{"formula": "amorphous Al2O3 with 7.2 OH per nm²", "case": "reaction MoO2Br2 → MoO2Br* + Br* at a full inhibitor layer of bis(dimethylamino)dimethylsilane (bound by SiMe2(NMe2)2 + H* → SiC4H12N* + C2H7N; 1.8 per nm²), less one molecule per cell,, 1.11 nm² cell", "xc": "r²SCAN+rVV10", "remark": "one patch of a glass that a learned potential made; the slab has a lower form", "Bader net atomic charge of the reacting Al at the saddle point [e]": 2.58, "Bader net atomic charge of the reacting O at the saddle point [e]": -1.40, "Bader net atomic charge of the reacting Mo at the saddle point [e]": 2.52, "Bader net atomic charge of the reacting Br at the saddle point [e]": -0.72}
{"formula": "uncovered Cu(111) surface", "case": "reaction AlMe3 → AlMe2* + Me* (dissociative adsorption), periodic surface cell, 0.88 nm²", "xc": "r²SCAN+rVV10", "Bader net atomic charge on the reacting Al atom, transition state [e]": 2.11, "Bader net atomic charge on the reacting C atom, transition state [e]": -0.39}